Calculated properties

amorphous InGaZnO4, In atom (bonded to 5 O; 3.87 Å from the defect) at interstitial H (charge -1; as H on metal; nearest metals Zn at 1.6 Å, Ga at 1.8 Å, Ga at 2.7 Å, In at 3.1 Å and Ga at 3.3 Å)
functional: LAK on r²SCAN geometries
remark: such values missed their lab check, which had only other elements; a learned potential made the glass; usually not the lowest form at this charge
¹¹⁵In C_Q: -183 MHz